Q: What does LAK on r²SCAN geometries give for an In atom (neighbours O at 2.02, 2.03, 2.14, 2.26 and 2.61 Å; nearest metal Ga at 3.16 Å; 4.32 Å from the defect) at an O vacancy (charge +1; the missing O was bonded to 3 Ga; nearest metals Ga at 1.8 Å, Ga at 2.0 Å, Ga at 2.4 Å, Ga at 2.8 Å and Zn at 3.4 Å) in non-crystalline InGaZnO4 formed by cooling at 3 kelvin per picosecond (remark: not checked against measurements; a learned potential made the glass; the isotropic part lacks core polarization; this form is never the stable one in HSE06)?
A: The isotropic hyperfine parameter a for In-115 is -22.5 MHz, the principal value of A(¹¹⁵In) with the smallest magnitude is -21.5 MHz, the principal value of A(¹¹⁵In) with the second-largest magnitude is -22.4 MHz and the largest-magnitude principal value of the ¹¹⁵In hyperfine tensor is -23.7 MHz.

Q: What does r2SCAN give for an In atom (neighbours O at 2.14, 2.16, 2.19, 2.22, 2.26 and 2.27 Å; nearest metal In at 3.04 Å; 3.77 Å from the defect) at an O vacancy holding one H (charge 0; as H on metal; the missing O was bonded to 3 In; nearest metals In at 2.0 Å, In at 2.1 Å, In at 2.1 Å, Ga at 3.5 Å and In at 3.8 Å) in amorphous In-Ga-Zn oxide (In:Ga:Zn = 3:1:1) (remark: not checked against measurements; a learned potential made the glass; it may ionize in a larger cell; this method's Ga and In couplings were 30 to 70% too small in two measured radicals; the isotropic part lacks core polarization; this form is never the stable one in HSE06)?
A: The isotropic hyperfine parameter a for In-115 is 110 MHz, the principal value of A(¹¹⁵In) with the smallest magnitude is 108 MHz, the principal value of A(¹¹⁵In) with the second-largest magnitude is 108 MHz and the largest-magnitude principal value of the ¹¹⁵In hyperfine tensor is 113 MHz.

Task: estimate the LAK on r²SCAN geometries result for an In atom (neighbours O at 2.07, 2.14, 2.15 and 2.22 Å; nearest metal Ga at 3.05 Å; 2.13 Å from the defect) with the most spin in its sphere at an O vacancy (charge +1; the missing O was bonded to 4 In; nearest metals In at 2.1 Å, In at 2.2 Å, In at 2.4 Å, In at 2.5 Å and Ga at 3.4 Å) in amorphous In-Ga oxide (In:Ga = 2:1) (remark: not checked against measurements; a learned potential made the glass; it may ionize in a larger cell; the isotropic part lacks core polarization; this form is never the stable one in HSE06).
Answer: isotropic hyperfine parameter a for In-115 1510 MHz, principal value of A(¹¹⁵In) with the smallest magnitude 1467 MHz, principal value of A(¹¹⁵In) with the second-largest magnitude 1472 MHz and largest-magnitude principal value of the ¹¹⁵In hyperfine tensor 1590 MHz

Q: What does r2SCAN give for an In atom (neighbours O at 2.06, 2.09, 2.22, 2.36 and 2.42 Å; nearest metal Zn at 2.93 Å; 2.07 Å from the defect) with the most spin in its sphere at an O vacancy (charge +1; the missing O was bonded to 2 In, 1 Ga and 1 Zn; nearest metals In at 2.1 Å, Zn at 2.2 Å, In at 2.4 Å, Ga at 3.0 Å and Zn at 3.1 Å) in amorphous InGaZnO_x (In/Ga/Zn molar ratio 1/3/2) (remark: not checked against measurements; a learned potential made the glass; this method's Ga and In couplings were 30 to 70% too small in two measured radicals; the isotropic part lacks core polarization; this form is never the stable one in HSE06)?
A: The isotropic hyperfine parameter a for In-115 is 2425 MHz, the principal value of A(¹¹⁵In) with the smallest magnitude is 2370 MHz, the principal value of A(¹¹⁵In) with the second-largest magnitude is 2375 MHz and the largest-magnitude principal value of the ¹¹⁵In hyperfine tensor is 2530 MHz.

Q: What does HSE06 on r²SCAN geometries give for an In atom (neighbours O at 2.08, 2.16, 2.20, 2.28 and 2.31 Å; nearest metal Ga at 3.01 Å; 2.01 Å from the defect) at an O vacancy (charge +1; the missing O was bonded to 2 In and 2 Ga; nearest metals Ga at 1.9 Å, In at 2.0 Å, In at 2.6 Å, Ga at 2.7 Å and Zn at 3.0 Å) in amorphous InGaZnO_x (In/Ga/Zn molar ratio 2/3/1) (remark: not checked against measurements; a learned potential made the glass; this method's Ga and In couplings were 30 to 70% too small in two measured radicals; the isotropic part lacks core polarization; this form is never the stable one in HSE06)?
A: The isotropic hyperfine parameter a for In-115 is 1448 MHz, the principal value of A(¹¹⁵In) with the smallest magnitude is 1393 MHz, the principal value of A(¹¹⁵In) with the second-largest magnitude is 1396 MHz and the largest-magnitude principal value of the ¹¹⁵In hyperfine tensor is 1553 MHz.

Q: What does r2SCAN give for an In atom (neighbours O at 2.03, 2.12, 2.12, 2.35, 2.38 and 2.54 Å; nearest metal Zn at 3.15 Å; 4.85 Å from the defect) at an O vacancy (charge +1; the missing O was bonded to 4 In; nearest metals In at 1.9 Å, In at 2.2 Å, In at 2.7 Å, In at 2.7 Å and Zn at 3.1 Å) in amorphous In-Zn oxide (In:Zn = 1:1) (remark: not checked against measurements; a learned potential made the glass; it may ionize in a larger cell; this method's Ga and In couplings were 30 to 70% too small in two measured radicals; the isotropic part lacks core polarization; this form is never the stable one in HSE06)?
A: The isotropic hyperfine parameter a for In-115 is 74.2 MHz, the principal value of A(¹¹⁵In) with the smallest magnitude is 73.3 MHz, the principal value of A(¹¹⁵In) with the second-largest magnitude is 73.3 MHz and the largest-magnitude principal value of the ¹¹⁵In hyperfine tensor is 76.0 MHz.

Q: What does r2SCAN give for an In atom (neighbours O at 2.05, 2.05, 2.10, 2.17 and 2.35 Å; nearest metal In at 3.29 Å; 4.83 Å from the defect) at an O vacancy (charge +1; the missing O was bonded to 3 In and 1 Ga; nearest metals In at 1.9 Å, Ga at 2.2 Å, In at 2.7 Å, In at 3.4 Å and In at 3.6 Å) in amorphous In-Ga-Zn oxide (In:Ga:Zn = 2:1:1) (remark: not checked against measurements; a learned potential made the glass; this method's Ga and In couplings were 30 to 70% too small in two measured radicals; the isotropic part lacks core polarization; this form is never the stable one in HSE06)?
A: The isotropic hyperfine parameter a for In-115 is 146 MHz, the principal value of A(¹¹⁵In) with the smallest magnitude is 141 MHz, the principal value of A(¹¹⁵In) with the second-largest magnitude is 142 MHz and the largest-magnitude principal value of the ¹¹⁵In hyperfine tensor is 155 MHz.

Task: estimate the r2SCAN result for an In atom (neighbours O at 2.11, 2.13, 2.16 and 2.18 Å; nearest metal Zn at 3.03 Å; 5.76 Å from the defect) at an O vacancy (charge +1; the missing O was bonded to 2 In, 1 Ga and 1 Zn; nearest metals In at 2.4 Å, In at 2.4 Å, Zn at 2.5 Å, Ga at 2.7 Å and Ga at 3.2 Å) in amorphous InGaZnO_x (In/Ga/Zn molar ratio 2/1/3) (remark: not checked against measurements; a learned potential made the glass; it may ionize in a larger cell; this method's Ga and In couplings were 30 to 70% too small in two measured radicals; the isotropic part lacks core polarization; this form is never the stable one in HSE06).
Answer: isotropic hyperfine parameter a for In-115 1640 MHz, principal value of A(¹¹⁵In) with the smallest magnitude 1588 MHz, principal value of A(¹¹⁵In) with the second-largest magnitude 1593 MHz and largest-magnitude principal value of the ¹¹⁵In hyperfine tensor 1740 MHz

Task: estimate the HSE06 on r²SCAN geometries result for an In atom (neighbours O at 2.04, 2.08, 2.12, 2.20 and 2.24 Å; nearest metal In at 3.02 Å; 3.03 Å from the defect) at interstitial H (charge 0; as H on metal; nearest metals Zn at 1.7 Å, Zn at 1.7 Å, In at 3.0 Å, Ga at 3.3 Å and Zn at 3.7 Å) in amorphous InGaZnO_x (In/Ga/Zn molar ratio 5/1/6) (remark: a learned potential made the glass; the structure isn't a minimum in HSE06; this method's Ga and In couplings were 30 to 70% too small in two measured radicals; the isotropic part lacks core polarization; this form is never the stable one in HSE06).
Answer: isotropic hyperfine parameter a for In-115 -39.5 MHz, principal value of A(¹¹⁵In) with the smallest magnitude -39.2 MHz, principal value of A(¹¹⁵In) with the second-largest magnitude -39.3 MHz and largest-magnitude principal value of the ¹¹⁵In hyperfine tensor -40.1 MHz

Task: estimate the r2SCAN result for an In atom (neighbours O at 2.08, 2.13, 2.17, 2.18, 2.25 and 2.36 Å; nearest metal Ga at 2.98 Å; 6.02 Å from the defect) at an O vacancy holding one H (charge 0; as H on metal; the missing O was bonded to 2 In and 1 Ga; nearest metals Ga at 1.6 Å, In at 2.2 Å, In at 2.7 Å, Ga at 3.1 Å and Ga at 3.4 Å) in a-In-Ga-O (cation ratio In:Ga = 1:2) (remark: not checked against measurements; a learned potential made the glass; this method's Ga and In couplings were 30 to 70% too small in two measured radicals; the isotropic part lacks core polarization; this form is never the stable one in HSE06).
Answer: isotropic hyperfine parameter a for In-115 275 MHz, principal value of A(¹¹⁵In) with the smallest magnitude 268 MHz, principal value of A(¹¹⁵In) with the second-largest magnitude 269 MHz and largest-magnitude principal value of the ¹¹⁵In hyperfine tensor 289 MHz

Q: What does r2SCAN give for an In atom (neighbours O at 2.14, 2.14, 2.17, 2.18 and 2.23 Å; nearest metal Zn at 2.88 Å; 4.31 Å from the defect) at an O vacancy holding one H (charge 0; as H on metal; the missing O was bonded to 2 In, 1 Ga and 1 Zn; nearest metals In at 1.7 Å, Zn at 1.9 Å, Ga at 2.5 Å, In at 2.7 Å and Zn at 3.9 Å) in amorphous InGaZnO_x (In/Ga/Zn molar ratio 1/2/1) (remark: not checked against measurements; a learned potential made the glass; this method's Ga and In couplings were 30 to 70% too small in two measured radicals; the isotropic part lacks core polarization; this form is never the stable one in HSE06)?
A: The isotropic hyperfine parameter a for In-115 is 98.5 MHz, the principal value of A(¹¹⁵In) with the smallest magnitude is 98.1 MHz, the principal value of A(¹¹⁵In) with the second-largest magnitude is 98.4 MHz and the largest-magnitude principal value of the ¹¹⁵In hyperfine tensor is 99.0 MHz.

Task: estimate the LAK on r²SCAN geometries result for an In atom (neighbours O at 2.03, 2.12, 2.14 and 2.21 Å; nearest metal Zn at 3.01 Å; 1.99 Å from the defect) with the most spin in its sphere at an O vacancy (charge +1; the missing O was bonded to 1 In and 3 Zn; nearest metals Zn at 2.0 Å, In at 2.0 Å, Zn at 2.3 Å, Zn at 2.4 Å and Zn at 3.6 Å) in a-In-Zn-O (cation ratio In:Zn = 1:5) (remark: not checked against measurements; a learned potential made the glass; the isotropic part lacks core polarization; this form is never the stable one in HSE06).
Answer: isotropic hyperfine parameter a for In-115 975 MHz, principal value of A(¹¹⁵In) with the smallest magnitude 921 MHz, principal value of A(¹¹⁵In) with the second-largest magnitude 924 MHz and largest-magnitude principal value of the ¹¹⁵In hyperfine tensor 1081 MHz

Task: estimate the r2SCAN result for an In atom (neighbours O at 2.11, 2.16, 2.18, 2.20, 2.33 and 2.40 Å; nearest metal Ga at 3.17 Å; 6.76 Å from the defect) at an O vacancy holding one H (charge 0; as H on metal; the missing O was bonded to 3 Ga; nearest metals Ga at 1.8 Å, Ga at 2.1 Å, Ga at 2.3 Å, Ga at 3.2 Å and Ga at 3.3 Å) in a-In-Ga-O (cation ratio In:Ga = 1:5) (remark: not checked against measurements; a learned potential made the glass; it may ionize in a larger cell; this method's Ga and In couplings were 30 to 70% too small in two measured radicals; the isotropic part lacks core polarization; this form is never the stable one in HSE06).
Answer: isotropic hyperfine parameter a for In-115 35.5 MHz, principal value of A(¹¹⁵In) with the smallest magnitude 35.2 MHz, principal value of A(¹¹⁵In) with the second-largest magnitude 35.5 MHz and largest-magnitude principal value of the ¹¹⁵In hyperfine tensor 35.9 MHz

Q: What does HSE06 on r²SCAN geometries give for an In atom (neighbours O at 2.02, 2.11, 2.12 and 2.18 Å; nearest metal Ga at 3.12 Å; 2.41 Å from the defect) at an O vacancy (charge +1; the missing O was bonded to 3 In; nearest metals In at 2.1 Å, In at 2.3 Å, In at 2.4 Å, In at 2.8 Å and Ga at 3.7 Å) in amorphous In-Ga oxide (In:Ga = 3:1) (remark: not checked against measurements; a learned potential made the glass; it may ionize in a larger cell; this method's Ga and In couplings were 30 to 70% too small in two measured radicals; the isotropic part lacks core polarization; this form is never the stable one in HSE06)?
A: The isotropic hyperfine parameter a for In-115 is 415 MHz, the principal value of A(¹¹⁵In) with the smallest magnitude is 403 MHz, the principal value of A(¹¹⁵In) with the second-largest magnitude is 405 MHz and the largest-magnitude principal value of the ¹¹⁵In hyperfine tensor is 436 MHz.

Task: estimate the HSE06 on r²SCAN geometries result for an In atom (neighbours O at 2.03, 2.03, 2.15 and 2.24 Å; nearest metal Zn at 3.01 Å; 2.07 Å from the defect) at an O vacancy (charge +1; the missing O was bonded to 1 In, 1 Ga and 1 Zn; nearest metals Ga at 1.7 Å, Zn at 2.0 Å, In at 2.1 Å, In at 3.3 Å and Zn at 3.4 Å) in amorphous InGaZnO_x (In/Ga/Zn molar ratio 2/1/2) (remark: not checked against measurements; a learned potential made the glass; the structure isn't a minimum in HSE06; this method's Ga and In couplings were 30 to 70% too small in two measured radicals; the isotropic part lacks core polarization; this form is never the stable one in HSE06).
Answer: isotropic hyperfine parameter a for In-115 209 MHz, principal value of A(¹¹⁵In) with the smallest magnitude 174 MHz, principal value of A(¹¹⁵In) with the second-largest magnitude 177 MHz and largest-magnitude principal value of the ¹¹⁵In hyperfine tensor 277 MHz

Q: What does HSE06 on r²SCAN geometries give for an In atom (neighbours O at 2.13, 2.14, 2.16, 2.23 and 2.23 Å; nearest metal Zn at 3.09 Å; 2.7 Å from the defect) at an O vacancy (charge +1; the missing O was bonded to 4 In; nearest metals In at 2.2 Å, In at 2.3 Å, In at 2.4 Å and In at 2.7 Å) in amorphous InGaZnO_x (In/Ga/Zn molar ratio 10/1/1) (remark: not checked against measurements; a learned potential made the glass; it may ionize in a larger cell; this method's Ga and In couplings were 30 to 70% too small in two measured radicals; the isotropic part lacks core polarization; this form is never the stable one in HSE06)?
A: The isotropic hyperfine parameter a for In-115 is 298 MHz, the principal value of A(¹¹⁵In) with the smallest magnitude is 296 MHz, the principal value of A(¹¹⁵In) with the second-largest magnitude is 297 MHz and the largest-magnitude principal value of the ¹¹⁵In hyperfine tensor is 300 MHz.

Task: estimate the LAK on r²SCAN geometries result for an In atom (neighbours O at 2.11, 2.16, 2.20, 2.25, 2.25 and 2.26 Å; nearest metal Zn at 3.03 Å; 4.66 Å from the defect) at an O vacancy (charge +1; the missing O was bonded to 1 In, 1 Ga and 2 Zn; nearest metals Ga at 1.7 Å, Zn at 2.2 Å, In at 2.4 Å, Zn at 2.9 Å and Ga at 3.2 Å) in amorphous In-Ga-Zn oxide (In:Ga:Zn = 1:1:2) (remark: not checked against measurements; a learned potential made the glass; the isotropic part lacks core polarization; this form is never the stable one in HSE06).
Answer: isotropic hyperfine parameter a for In-115 40.4 MHz, principal value of A(¹¹⁵In) with the smallest magnitude 36.6 MHz, principal value of A(¹¹⁵In) with the second-largest magnitude 37.0 MHz and largest-magnitude principal value of the ¹¹⁵In hyperfine tensor 47.7 MHz

Task: estimate the HSE06 on r²SCAN geometries result for an In atom (neighbours O at 2.08, 2.12, 2.16, 2.17 and 2.22 Å; nearest metal In at 3.13 Å; 6.92 Å from the defect) at an O vacancy (charge +1; the missing O was bonded to 2 In and 2 Zn; nearest metals Zn at 2.1 Å, Zn at 2.2 Å, In at 2.3 Å, In at 2.6 Å and Zn at 3.3 Å) in a-In-Zn-O (cation ratio In:Zn = 1:2) (remark: not checked against measurements; a learned potential made the glass; it may ionize in a larger cell; this method's Ga and In couplings were 30 to 70% too small in two measured radicals; the isotropic part lacks core polarization; this form is never the stable one in HSE06).
Answer: isotropic hyperfine parameter a for In-115 176 MHz, principal value of A(¹¹⁵In) with the smallest magnitude 170 MHz, principal value of A(¹¹⁵In) with the second-largest magnitude 171 MHz and largest-magnitude principal value of the ¹¹⁵In hyperfine tensor 186 MHz

Q: What does HSE06 on r²SCAN geometries give for an In atom (neighbours O at 2.11, 2.14, 2.16, 2.17 and 2.30 Å; nearest metal Zn at 3.02 Å; 2.6 Å from the defect) at an O vacancy (charge +1; the missing O was bonded to 1 In and 3 Zn; nearest metals Zn at 1.9 Å, Zn at 2.0 Å, Zn at 2.4 Å, In at 2.6 Å and Zn at 3.1 Å) in amorphous In-Zn oxide (In:Zn = 1:3) (remark: not checked against measurements; a learned potential made the glass; it may ionize in a larger cell; this method's Ga and In couplings were 30 to 70% too small in two measured radicals; the isotropic part lacks core polarization; this form is never the stable one in HSE06)?
A: The isotropic hyperfine parameter a for In-115 is 147 MHz, the principal value of A(¹¹⁵In) with the smallest magnitude is 143 MHz, the principal value of A(¹¹⁵In) with the second-largest magnitude is 143 MHz and the largest-magnitude principal value of the ¹¹⁵In hyperfine tensor is 155 MHz.

Q: What does r2SCAN give for an In atom (neighbours O at 2.08, 2.11, 2.14, 2.18 and 2.30 Å; nearest metal In at 3.21 Å; 2.23 Å from the defect) at an O vacancy (charge +1; the missing O was bonded to 4 In; nearest metals In at 1.9 Å, In at 2.2 Å, In at 2.2 Å, In at 2.7 Å and In at 4.0 Å) in In2O3 in the amorphous state (remark: not checked against measurements; a learned potential made the glass; it may ionize in a larger cell; this method's Ga and In couplings were 30 to 70% too small in two measured radicals; the isotropic part lacks core polarization; this form is never the stable one in HSE06)?
A: The isotropic hyperfine parameter a for In-115 is 71.0 MHz, the principal value of A(¹¹⁵In) with the smallest magnitude is 63.0 MHz, the principal value of A(¹¹⁵In) with the second-largest magnitude is 65.0 MHz and the largest-magnitude principal value of the ¹¹⁵In hyperfine tensor is 85.0 MHz.

Task: estimate the HSE06 on r²SCAN geometries result for an In atom (neighbours O at 2.05, 2.08, 2.14, 2.15 and 2.44 Å; nearest metal In at 3.19 Å; 3.5 Å from the defect) at an O vacancy (charge +1; the missing O was bonded to 1 In and 2 Ga; nearest metals Ga at 1.7 Å, Ga at 2.0 Å, In at 2.3 Å, In at 3.5 Å and In at 3.5 Å) in a-In-Ga-O (cation ratio In:Ga = 1:1) (remark: not checked against measurements; a learned potential made the glass; this method's Ga and In couplings were 30 to 70% too small in two measured radicals; the isotropic part lacks core polarization; this form is never the stable one in HSE06).
Answer: isotropic hyperfine parameter a for In-115 65.8 MHz, principal value of A(¹¹⁵In) with the smallest magnitude 63.7 MHz, principal value of A(¹¹⁵In) with the second-largest magnitude 64.1 MHz and largest-magnitude principal value of the ¹¹⁵In hyperfine tensor 69.6 MHz

Task: estimate the r2SCAN result for an In atom (neighbours O at 2.05, 2.10, 2.10, 2.20 and 2.20 Å; nearest metal Zn at 2.98 Å; 5.02 Å from the defect) at an O vacancy (charge +1; the missing O was bonded to 3 In and 1 Ga; nearest metals In at 2.0 Å, In at 2.2 Å, In at 2.3 Å, Ga at 2.9 Å and Zn at 3.2 Å) in amorphous InGaZnO_x (In/Ga/Zn molar ratio 3/1/2) (remark: not checked against measurements; a learned potential made the glass; this method's Ga and In couplings were 30 to 70% too small in two measured radicals; the isotropic part lacks core polarization; this form is never the stable one in HSE06).
Answer: isotropic hyperfine parameter a for In-115 33.6 MHz, principal value of A(¹¹⁵In) with the smallest magnitude 32.2 MHz, principal value of A(¹¹⁵In) with the second-largest magnitude 32.4 MHz and largest-magnitude principal value of the ¹¹⁵In hyperfine tensor 36.3 MHz

Q: What does HSE06 on r²SCAN geometries give for an In atom (neighbours O at 2.03, 2.03, 2.08 and 2.12 Å; nearest metal Zn at 3.13 Å; 2.14 Å from the defect) at an O vacancy (charge +1; the missing O was bonded to 1 In and 3 Zn; nearest metals Zn at 1.7 Å, Zn at 1.9 Å, In at 2.1 Å, Zn at 2.5 Å and Ga at 3.6 Å) in amorphous InGaZnO_x (In/Ga/Zn molar ratio 1/1/4) (remark: not checked against measurements; a learned potential made the glass; it may ionize in a larger cell; this method's Ga and In couplings were 30 to 70% too small in two measured radicals; the isotropic part lacks core polarization; this form is never the stable one in HSE06)?
A: The isotropic hyperfine parameter a for In-115 is 426 MHz, the principal value of A(¹¹⁵In) with the smallest magnitude is 398 MHz, the principal value of A(¹¹⁵In) with the second-largest magnitude is 403 MHz and the largest-magnitude principal value of the ¹¹⁵In hyperfine tensor is 478 MHz.

Q: What does r2SCAN give for an In atom (neighbours O at 2.01, 2.11, 2.15, 2.20 and 2.28 Å; nearest metal In at 3.30 Å; 4.87 Å from the defect) at an O vacancy (charge +1; the missing O was bonded to 2 In, 1 Ga and 1 Zn; nearest metals In at 2.1 Å, Zn at 2.3 Å, In at 2.6 Å, In at 3.2 Å and Ga at 3.2 Å) in amorphous InGaZnO_x (In/Ga/Zn molar ratio 5/1/3) (remark: not checked against measurements; a learned potential made the glass; it may ionize in a larger cell; this method's Ga and In couplings were 30 to 70% too small in two measured radicals; the isotropic part lacks core polarization; this form is never the stable one in HSE06)?
A: The isotropic hyperfine parameter a for In-115 is 102 MHz, the principal value of A(¹¹⁵In) with the smallest magnitude is 100 MHz, the principal value of A(¹¹⁵In) with the second-largest magnitude is 100 MHz and the largest-magnitude principal value of the ¹¹⁵In hyperfine tensor is 106 MHz.